Calculated properties

## WZ InP
HSE06+SOC results
a-axis electrical conductivity per relaxation time σ/τ of the undoped material at 900 K: 0.00048 ×10¹⁸ per Ω m s
σ_cc/τ at zero doping and T = 900 K: 0.00056 ×10¹⁸ per Ω m s

## Gd3InN in Pm-3m, #221
r2SCAN results
remark: without LO-TO splitting
highest-frequency Γ mode without LO–TO splitting: 334 cm⁻¹

## MoBr3 in P63/mcm
r²SCAN+U+rVV10 results
formation energy from the elements: -0.86 eV atom⁻¹
expt.: MoBr3 (phase not stated): formation enthalpy = -284 kJ/mol (298 K)

## MnSb4S7 in C2/m, #12
r²SCAN+rVV10 results
remark: has imaginary modes; without LO-TO splitting
highest-frequency Γ mode without LO–TO splitting: 323 cm⁻¹

## ZnBeS2 in R3m
r2SCAN results
remark: signs depend on the cell's orientation
nonlinear optical coefficient d33: 7.56 pm/V
nonlinear optical coefficient d22: -3.85 pm/V
nonlinear optical coefficient d31: -2.32 pm/V

## Sr2CaSnSe4 in P2/m, #10, at 300 kelvin
r²SCAN+rVV10 results
median mean free path of heat carriers: 14 nm
median group velocity of heat-carrying phonons: 1.9 km/s
median lifetime of heat-carrying phonons: 6.7 ps

## LiAlSiO4·H2O in Pna21, #33
r2SCAN results
α_e: 2.83
electron polaron binding energy: 202 meV
electron-polaron mass m_pol: 0.92 m₀
hole–LO-phonon Fröhlich coupling α_h: 9.98
mean LO phonon frequency ω_LO: 68 meV

## Cu2CdSnTe4 in I-42m, holes
HSE06+SOC results
maximum S²σ/τ at 300 K: 4.9 ×10¹⁰ W/(m K² s)
maximum S²σ/τ at 600 K: 15 ×10¹⁰ W/(m K² s)
maximum S²σ/τ at 900 K: 31 ×10¹⁰ W/(m K² s)

## C14H20Cl2N2Na2O7S2 in C2, #5
r²SCAN and r²SCAN+rVV10 results
ε_inf: 2.72
ε_ionic: 1.15
refr. index: 1.65
birefringence magnitude: 0.101
below-gap reflectance: 0.060
α_e: 42.8 Å³ per formula unit

## In3CrO6 in R-3, #148
r²SCAN+U results
one-dimensional r.m.s. amplitude of vibration of indium atoms at 298 K: 0.062 Å
one-dimensional r.m.s. amplitude of vibration of chromium atoms at 298 K: 0.058 Å
one-dimensional r.m.s. amplitude of vibration of oxygen atoms at 298 K: 0.073 Å

## Ni7PtSi8 in P-1, #2, at 600 kelvin
r2SCAN results
wavenumber below which vibrational modes carry 50% of the heat current: 60 cm⁻¹
wavenumber below which vibrational modes carry 90% of the heat current: 120 cm⁻¹

## YHfSbO6 in P-31c, #163, n-type conduction
HSE06+SOC results
(PF/τ)_max (300 K, abs(S) ≥ 100 μV/K): 3.2 ×10¹⁰ W/(m K² s)

## CoGaTeO6 in P42nm, #102
r²SCAN+U results
√⟨u_c²⟩ of O at 298 K: 0.057 Å
298 K rms displacement ⟨u_⊥c²⟩^(1/2) of oxygen atoms: 0.071 Å

## columbite-type MgV2O6, at 600 kelvin
r2SCAN results
phonon frequency at 50% of cumulative κ_lat (grain size 100 nm): 99 cm⁻¹
phonon frequency at 90% of cumulative κ_lat (grain size 100 nm): 349 cm⁻¹

## YVOSe2 in C2/m, #12, at 600 kelvin
r2SCAN results
wavenumber below which vibrational modes carry 50% of the heat current: 59 cm⁻¹
wavenumber below which vibrational modes carry 90% of the heat current: 158 cm⁻¹

## Ba2Mo3O10 in C2/m, #12
r²SCAN+U results
phonon cutoff frequency: 875 cm⁻¹
⟨ω_ph⟩: 345 cm⁻¹
Debye characteristic temperature from the first moment of the phonon spectrum: 661 K
largest gap in the vibrational density of states (VDOS): 9 cm⁻¹
ZPE: 64.1 meV/atom
c_V(298 K): 0.400 J g⁻¹ K⁻¹

## K3AcBi2S6 in C2/m
r²SCAN+rVV10 results
nearest-neighbour bond length d(Bi–S): 2.86 Å
nearest-neighbour bond length d(Ac–S): 2.97 Å
nearest-neighbour bond length d(K–S): 3.13 Å

## L12 TiPd3 in Pm-3m
r2SCAN results
average vibrational frequency of the titanium atoms: 177 cm⁻¹
average vibrational frequency of the palladium atoms: 149 cm⁻¹

## Cu3AsSe2S2 in C2, #5, at 300 kelvin
r2SCAN results
percentage ratio of third-order to harmonic forces under classical thermal sampling: 25
percent 4-phonon contribution to τ⁻¹ of heat-carrying phonons: 11
percentage contribution of tunneling to thermal conductivity: 3

## La4FeOS6 in Cm, #8, at 300 kelvin
r2SCAN results
percentage ratio of third-order to harmonic forces under classical thermal sampling: 18
percent 4-phonon contribution to τ⁻¹ of heat-carrying phonons: 15
percentage contribution of tunneling to thermal conductivity: 33

## MgAlON in Pca21, #29, hole carriers
HSE06+SOC results
Seebeck coefficient α for a doping density of 1e+18/cm³ at 600 K: 691 μV/K
Seebeck coefficient α for a doping density of 1e+19/cm³ at 600 K: 492 μV/K
Seebeck coefficient α for a doping density of 1e+20/cm³ at 600 K: 294 μV/K
Seebeck coefficient α for a doping density of 1e+21/cm³ at 600 K: 105 μV/K

## LaBS3 in P21/m, #11, at 300 kelvin
r2SCAN results
phonon frequency at 50% of cumulative κ_lat (grain size 100 nm): 54 cm⁻¹
phonon frequency at 90% of cumulative κ_lat (grain size 100 nm): 212 cm⁻¹

## NaDyS2 in R-3m, #166
r2SCAN results
mean LO phonon frequency ω_LO: 38 meV

## NaNbSeS in P63mc, #186
r2SCAN results
vibrational free energy at 50 K: 39 meV/atom
vibrational free energy at 100 K: 37 meV/atom
vibrational free energy at 200 K: 23 meV/atom
vibrational free energy at 298 K: -1 meV/atom
vibrational free energy at 600 K: -115 meV/atom
vibrational free energy at 1000 K: -326 meV/atom